Computed values

- regular Hf-O bond in the near-interface region of HfSiO$_{4}$ on the (001) surface of Si, 1.4 Å into the amorphous HfSiO4 from interface 1, the upper (001) face of Si against HfSiO4, total charge 0, reaction: Hf-O + H2O → Hf-OH + H-O: RPBE (remark: one path at one site in one model; the bonds that change differ from those named; not checked against measurements) forward barrier 1.67 eV, reverse barrier 0.58 eV, reaction energy (final less initial state) 1.09 eV
- an O vacancy near the interface of SiO2 on Si(001), 0.1 Å into the Si from interface 1, total charge 0, reaction: Si-Si + HF → Si-F + H-Si: r²SCAN+rVV10 (remark: one path at one site in one model; not checked against measurements) forward barrier 1.40 eV, reverse barrier 1.97 eV, reaction energy (final less initial state) -0.57 eV
- unsaturated Ga bond with As_2O back-bonds near the interface of Al$_{2}$O$_{3}$ on cation-terminated In$_{0.5}$Ga$_{0.5}$As(001), 0.5 Å into the In0.5Ga0.5As from interface 2, the lower cation-terminated (001) face of In0.5Ga0.5As against Al2O3, total charge 0, reaction: Ga• + H2S → Ga-SH + H: r²SCAN+rVV10 (remark: one path at one site in one model; the released atom ends up bonded, not free; not checked against measurements) forward barrier 0.90 eV
- •N≡Ga3 center near the interface of Al$_{2}$O$_{3}$ on GaN(0001), 1.0 Å into the GaN from interface 2, the N face, (000-1), of GaN against Al2O3, total charge 0, reaction: N• + H2 → N-H + H: r²SCAN+rVV10 (remark: one path at one site in one model; the start is hardly a minimum; the top is that of the reactants' approach, before the bond breaks; not checked against measurements) forward barrier 0.00 eV